Calculated properties

α-cristobalite SiO2(101) with 4.9 single silanols per nm², reaction O-Ni(EtCp)* + H2O → O-Ni(OH)* + EtCpH (co-reactant's ligand exchange; following O-H* + Ni(EtCp)2 → O-Ni(EtCp)* + EtCpH; the grafted Ni is bonded to one O and one OH of the surface), 1.63 nm² cell | transition-state theory on rev-vdW-DF2//r²SCAN+rVV10 (remark: r2SCAN+rVV10 missed its lab check on barriers; a lower path may exist; the products lie above the transition state) | log10 of the rate constant in s⁻¹ from the adsorbed state at 300 °C 1.8 | log10 of the rate constant in s⁻¹ from the adsorbed state at 400 °C 3.4
clean Ge(001)-(2×1) apart from the reaction site, reaction H* + H* → H2(g) (recombinative desorption) at facing atoms of two dimer rows (Ge-H and Ge-H), periodic surface cell, 2.56 nm² | transition-state theory on HSE06-D3(BJ)//r²SCAN+rVV10 (remark: r2SCAN+rVV10 missed its lab check on barriers) | base-10 logarithm of the barrier-crossing rate constant in s⁻¹ at 300 °C -2.2 | base-10 logarithm of the barrier-crossing rate constant in s⁻¹ at 400 °C 0.1 | base-10 logarithm of the barrier-crossing rate constant in s⁻¹ at 500 °C 1.9
β-Si3N4(0001) with respective NH2 and NH surface densities of 6.0 and 6.0 nm⁻², reaction N-TaCl4* + N2H4 → N-TaCl3(NHNH2)* + HCl (co-reactant's ligand exchange; following N-H* + TaCl5 → N-TaCl4* + HCl; the grafted Ta is bonded to one N of the surface; one surface proton has also moved), slab area 1.50 nm² per cell | transition-state theory on HSE06-D3(BJ)//r²SCAN+rVV10 with a ωB97M-V cluster correction (remark: r2SCAN+rVV10 missed its lab check on barriers; a higher saddle may lie on the way; other bonds change too; the products lie above the transition state) | log10 of the rate constant (s⁻¹) for reaction from the adsorbed state at 400 °C 0.9